DFT results

compound & space group & case & functional & DOS near E_F (about ±0.4 eV) [states/eV per atom] \\
\hline
AlB2-type HfB2 & P6/mmm & Te substituting for B, 1 in 16 & r2SCAN+SOC & 0.257 \\
trigonal Pt₅S₅Se₄Te & P3m1 & - & r2SCAN+rVV10 & 0.231 \\
monoclinic NiCo₃Ge₈ & C2 & - & DFT-r2SCAN & 0.322 \\
tetragonal CuAu₁₄Mg & P4/mmm & Ag(Au) (site 4 of 5), 1/28 substitution & DFT-HSE06 & 0.246 \\